Computed values

| formula | system | functional | remark | result |
|---|---|---|---|---|
| OH-terminated α-cristobalite SiO2(101) with 4.9 single Si-OH groups per nm² | band of the O-H stretch of weakly hydrogen-bonded OH bonded to Hf and Si (mixed with the O-H stretch of hydrogen-bonded OH bonded to Si; one mode per cell) at the reacting site after the step O-HfCl3* + Me2NNH2 → O-HfCl2(NHNMe2)* + HCl (earlier: HfCl4 binds at O-H and loses Cl as HCl), computational cell 1.6 nm² in area | rev-vdW-DF2 | such values missed their lab check in r2SCAN+rVV10; the product may have lower forms | wave number (harmonic) 3535 1/cm |
| clean Mo(110) surface | band of the B-Cl stretch of Cl bonded to B and Mo (mixed with the symmetric Mo-B stretch of B bonded to two Cl and three Mo; one mode per cell) at the reacting site after the step BCl3 → BCl2* + Cl*, computational cell 1.1 nm² in area | r2SCAN+rVV10 | such values missed their lab check in r2SCAN+rVV10; the product may have lower forms | wave number (harmonic) 647 1/cm |
| otherwise H-covered Si(001)-2×1 | band of the antisymmetric Ge-H stretch of GeH3 bonded to Si (2 modes per cell) at the reacting site after the step Ge2H6(g) → GeH3* + GeH3* (at the two atoms of one dimer (bare Si and bare Sn)), 2.4 nm² cell | rev-vdW-DF2 | the product may have lower forms | harmonic freq. (intensity-weighted avg.) 2056 1/cm |
| bare α-Al2O3(0001) | band of the Mo-O stretch of O bonded to two Al and Mo (mixed with the Al-O stretch of O bonded to two Al and Mo; one mode per cell) at the reacting site after the step MoCl5 → MoCl4* + Cl*, 1.4 nm² cell | DFT-PBEsol | such values missed their lab check in r2SCAN+rVV10; the product may have lower forms | wave number (harmonic) 752 1/cm |
| amorphous InGaZnO4 with 6.9 OH per nm² | band of the O-H stretch of OH bonded to Ga (one mode per cell) at the reacting site before the step O-H* + O-SiH3* → (O)2SiH2* + H2 (earlier: SiH3(NiPr2) binds at O-H and loses NiPr2 as HNiPr2), 1.2 nm² cell | r2SCAN+rVV10 | such values missed their lab check in r2SCAN+rVV10; one small patch, and a learned potential made the glass | wave number (harmonic) 3804 1/cm; anharmonic vibrational frequency in the Morse approximation 3619 1/cm; harmonic frequency with H replaced by D 2769 1/cm |
| hydroxylated (-111)-oriented monoclinic HfO2 surface with 2.3 × 10¹⁴ terminal and 2.3 × 10¹⁴ bridging OH per cm² | band of the Mo-Cl stretch of Cl bonded to Mo (mixed with the Hf-O stretch of O bonded to Hf and Mo; Hf-O stretch of OH bonded to two Hf; 2 modes per cell) at the reacting site after the step O-H* + MoO2Cl2 → O-MoO2Cl* + HCl, computational cell 1.3 nm² in area | DFT-PBEsol | such values missed their lab check in r2SCAN+rVV10; the product may have lower forms; less sure, as it couples to atoms that were held | harmonic freq. (intensity-weighted avg.) 414 1/cm |